Computed values

The reaction O-H* + HfCp(NMe2)3 → O-Hf(C5H5)(NMe2)2* + HNMe2 (HfCp(NMe2)3 = (cyclopentadienyl)tris(dimethylamido)hafnium) at a full inhibitor layer of aniline (bound by aniline + OH* → C6H6N* + H2O; 4.2 per nm²) on OH-terminated amorphous HfO<sub>2</sub> (6.7 OH nm⁻²) (lateral cell area 1.19 nm², under 10 Pa of gas) was studied in transition-state theory on rev-vdW-DF2//r2SCAN+rVV10 (remark: not checked against measurements; a spectator ligand has slipped on or left its metal; a surface atom is drawn up, over an unknown barrier; an unconfirmed saddle; one patch of a glass that a learned potential made; with estimated vibrations), where its log10(net TOF / s⁻¹) at 150 °C, without competing reactions equals -27.1, its log10(net TOF / s⁻¹) at 250 °C, without competing reactions equals -23.3 and its log10(net TOF / s⁻¹) at 350 °C, without competing reactions equals -20.7.